## platinum monoboride (R-3m)
DFT-PBEsol results
density: 14.97 g/cm³
energy above competing phases: 12 meV/atom
states at Fermi level: 0.17 per eV per atom
expt.: PtB (hexagonal, P63/mmc): density = 17.25 g/cm³ (theoretical density from lattice)

## CuRhHo2 (P2_1/m)
r²SCAN+rVV10 results
mean energy of a set of vacancies: 1.44 eV

## AlCoMn2 (F-43m), (110) surface plane
DFT-r2SCAN results
surface energy: 2.1 J/m²

## Y3MgZn4 (P4/mmm)
DFT-r2SCAN results
density: 5.37 g/cm³
energy above competing phases: 74 meV/atom
cohesive energy: 2.81 eV/atom
states at Fermi level: 0.62 per eV per atom

## YHTe (P-6m2)
DFT-HSE06 results
calculated band gap: 2.2 eV

## Bi2SnHg (Pmmn)
r²SCAN+rVV10 results
volume: 29 Å³ per atom

## Nd2TeS2 (P-3m1)
DFT-HSE06 results
remark: 4f levels left out
calculated least direct gap: 2.78 eV
calculated band gap with spin-orbit coupling: 2.27 eV

## Sc2In4O9 (P-3c1)
G0W0 with the Bethe-Salpeter equation (from r²SCAN) results
remark: estimated for the indirect exciton, with the direct one at 4.26 eV
calculated optical gap by G0W0 and the Bethe-Salpeter equation: 4.13 eV

## CuAg2PS4 (I-4)
DFT-HSE06 results
complexity factor of the holes in HSE06: 2.8
hole mass in HSE06, in the lightest direction: 0.91 mₑ
hole mass in HSE06, in the heaviest direction: 1.37 mₑ
least vertical distance from the holes' band to the next, near its edge, in HSE06: 0.03 eV
assured complexity factor of the holes in HSE06: 2.7
assured density-of-states mass of the holes in HSE06: 1.90 mₑ

## Pt7Ca8SiF48 (R-3)
r²SCAN0 results
volume: 15 Å³ per atom

## LiRb2AsO4 (Cmc2_1)
derived from the study of a defect (r²SCAN, against HSE06's band edges), and from the study of self-trapping (r²SCAN, with the carrier's self-interaction removed) results
cost of replacing a hole by a proton: -0.90 eV

## CaTiB2O6 (R-3), (01-12) surface plane
DFT-r2SCAN results
surface energy: 0.8 J/m²

## ordered Cd0.5Zn0.5O (I-42d)
DFT-r2SCAN results
bulk modulus: 126 GPa

## wolframite-type MgWO4 (P2/c), (010) surface
r²SCAN+rVV10 results
surface energy: 0.8 J/m²

## ZnCdMg30O32 (P4/mmm), (001) surface plane
RPBE results
adsorption energy of H by RPBE: 0.96 eV

## Al2Ir2La (P4/nmm), face: (0 0 1)
DFT-r2SCAN results
mean surface energy of the equilibrium shape: 1.57 J/m²
share of the equilibrium shape on its main form of face: 35 %
flatness of the equilibrium shape: 1.02
elongation of the equilibrium shape: 1
sphericity of the equilibrium shape: 0.96
formation energy of a 5 nm particle: -0.735 eV per atom

## SnCdCu2Te4 (I-4)
DFT-r2SCAN results
shear modulus: 21 GPa
Young's modulus: 54 GPa

## Zr16ScLu15O56 (C2)
DFT-r2SCAN results
net magnetic moment: 0.0 μB per atom

## Ag2PbTeS2 (Imm2), (110) surface
r²SCAN+rVV10 results
remark: perhaps lowered by a distortion
surface energy: 0.3 J/m²

## GaMg2PN4 (Pmn2_1), (110) surface plane
DFT-r2SCAN results
surface energy: 1.5 J/m²

## MoAlGe (P3212), neutral Mo vacancy
DFT-r2SCAN results
change of the net moment by a vacancy: 0.00 μB

## zircon-type terbium orthovanadate
DFT-r2SCAN results
remark: 4f levels left out
calculated band gap: 3.4 eV

## La3SbO (Pm-3m)
r²SCAN+rVV10 results
density: 7.31 g/cm³
energy above competing phases: 105 meV/atom
cohesive energy: 5.45 eV/atom
states at Fermi level: 0.98 per eV per atom

## GaSr3P3 (Cmce), (001) surface plane
DFT-r2SCAN results
surface energy: 0.5 J/m²